Computed values

[HSE12] Hf2Mn3Fe (R-3m), neutral Hf-on-Fe antisite, 24-atom cell (remark: doubtful: the average over energy may be far from the value at the Fermi level itself, and can even change the other way): near-Fermi-level density of states (DOS, window half-width ≈ 0.4 eV) = 0.368 states/eV per atom
[HSE06] Y6ZrO12 (R-3, no. 148), neutral vacancy on the yttrium sublattice (V_Y), 38-atom supercell: near-Fermi-level density of states (DOS, window half-width ≈ 0.4 eV) = 0.494 states/eV per atom
[r²SCAN+SOC] Ba3Au (Cmcm, no. 63), neutral vacancy on the gold sublattice (V_Au), 24-atom supercell: near-Fermi-level density of states (DOS, window half-width ≈ 0.4 eV) = 1.245 states/eV per atom
[SCAN+rVV10] Y2Pt3PdGa2 (P3m1, no. 156): near-Fermi-level density of states (DOS, window half-width ≈ 0.4 eV) = 0.476 states/eV per atom
[PBEsol] VMo4Si10 (I4/mmm, no. 139): near-Fermi-level density of states (DOS, window half-width ≈ 0.4 eV) = 0.212 states/eV per atom, isotropic shear modulus μ (Hill approximation) = 179.1 GPa, E_Hill = 419.5 GPa, elastic constant C11 = 373.2 GPa, elastic constant C12 = 144.5 GPa, elastic constant C13 = 95.13 GPa
[PBEsol] Hf3ZrC2Te2 (P3m1, no. 156), neutral nitrogen interstitial (N_i), 32-atom supercell: near-Fermi-level density of states (DOS, window half-width ≈ 0.4 eV) = 0.261 states/eV per atom
[PBEsol] FrAgF5 (C2/m, no. 12), neutral vacancy on the fluorine sublattice (V_F) (site 2 of 3), 28-atom supercell (remark: doubtful): near-Fermi-level density of states (DOS, window half-width ≈ 0.4 eV) = 0.284 states/eV per atom
[LAK] Z-phase NbCrN, tungsten-on-niobium substitution (W_Nb), 1 in every 8 substituted: near-Fermi-level density of states (DOS, window half-width ≈ 0.4 eV) = 0.380 states/eV per atom